(11-20)-oriented trigonal NiAuSnSb surface in P3m1, No. 156, 10.3 Å film; GGA-PBEsol; vacuum work function: 4.59 eV
Ca3Mg2In2, (001)-oriented film, about 10 Å thick (on the ordered crystal's own axes), with Sr for the outermost Ca; HSEsol; vacuum work function: 2.31 eV
(10-11)-oriented rhombohedral Co3Ni2 surface in R-3m, No. 166, 4.2 Å film; r²SCAN; vacuum work function: 4.60 eV
CoVO4 in C2/m, (001) surface, 5.9 Å film; GGA-PBEsol (remark: doubtful); vacuum work function: 5.87 eV
(10-10)-oriented rhombohedral InSbTe2 surface in R-3m, No. 166, 5.1 Å film; HISS (remark: doubtful); vacuum work function: 4.58 eV
(110)-oriented tetragonal V8Au surface in I4/mmm, No. 139, 18.8 Å film; r²SCAN; vacuum work function: 4.66 eV
FeIr2Pt, (100)-oriented film, about 8 Å thick, with Co for the outermost Fe; r²SCAN; vacuum work function: 5.28 eV
(010)-oriented monoclinic ScInAlN3 surface in C2/c, No. 15, 9.3 Å film; TM; vacuum work function: 4.85 eV
(010)-oriented monoclinic PdNi2Ge2 surface in Pm, No. 6, 5.5 Å film; BLYP; vacuum work function: 4.25 eV
(10-10)-oriented trigonal ScRu3Sn2 surface in P-3m1, No. 164, 11.7 Å film; GGA-PBEsol; vacuum work function: 4.08 eV
CaIrGa3 in I4mm, (100) surface, 6.3 Å film; optB88-vdW (remark: doubtful: the cell's symmetry or starting geometry may have kept it from a lower structure); vacuum work function: 4.13 eV
(100)-oriented tetragonal MgHfZn surface in P4/nmm, No. 129, 8.0 Å film; GGA-PBEsol; vacuum work function: 3.59 eV